DFT results

compound & case & theory & remark & result \\
\hline
the Σ15 (5-12)[11-2] symmetric tilt grain boundary in diamond-cubic Si & - & r²SCAN & may depend on the cell's size & nearest-neighbour Si–Si distance 2.27 Å \\
Si substituting for Ti at the (101) twin boundary in C54 TiSi2 & 2.49 solute atoms per nm², with a the shortest axis and c the longest & r²SCAN & - & d_min(Si-Si) 2.44 Å; shortest Si–Ti interatomic distance 2.63 Å; silicon solute charge by Bader partitioning -0.22 e; segregation-induced normal expansion of the grain boundary, relative to the undecorated boundary -0.03 Å \\